Compound, Space group, System, Theory, Remark, Result
hafnium zirconate, "Pc, No. 7", "H–Al complex (H_i–Al_Zr), ordered alloy, lowest-energy configuration for each charge state", HSE06, not checked against measurements, "minimum principal component of the elastic dipole tensor for q = 0 (positive = expansive) -9.9 eV; second-largest principal component of the elastic dipole tensor for charge state 0 (positive if the defect expands the lattice) -3.2 eV; P_1 in the 0 charge state (elastic dipole principal values ordered P_1 ≥ P_2 ≥ P_3, positive for dilatation of the crystal) 7.6 eV"
α-quartz silicon(IV) oxide, "P3221, No. 154", "P–N complex (PSi–NO), most favourable atomic arrangement for each defect charge", r2SCAN, not checked against measurements, "minimum principal component of the elastic dipole tensor for q = 0 (positive = expansive) -2.7 eV; second-largest principal component of the elastic dipole tensor for charge state 0 (positive if the defect expands the lattice) -0.9 eV; P_1 in the 0 charge state (elastic dipole principal values ordered P_1 ≥ P_2 ≥ P_3, positive for dilatation of the crystal) 0.7 eV"
β-Si3N4, P63/m, "Si on N's site next to interstitial H, in its lowest form at each charge", DD-r²SCAN, the pair may not be bound; not checked against measurements, "minimum principal component of the elastic dipole tensor, charge state +2, Fermi level at the valence band maximum (positive for expansion) 7.5 eV; second-largest principal value of the elastic dipole tensor P_ij at q = +2 with the Fermi level at the valence band edge (positive sign for expansion) 40.1 eV; largest principal value of the elastic dipole tensor in charge state +2 with the Fermi level at the VBM (positive for lattice expansion) 40.1 eV"
hafnon (hafnium(IV) silicate), -, "Sn on the Hf site (SnHf), most favourable atomic arrangement for each defect charge", HSE06, not checked against measurements, "minimum principal component of the elastic dipole tensor for q = 0 (positive = expansive) -2.7 eV; second-largest principal component of the elastic dipole tensor for charge state 0 (positive if the defect expands the lattice) -2.7 eV; P_1 in the 0 charge state (elastic dipole principal values ordered P_1 ≥ P_2 ≥ P_3, positive for dilatation of the crystal) 0.4 eV"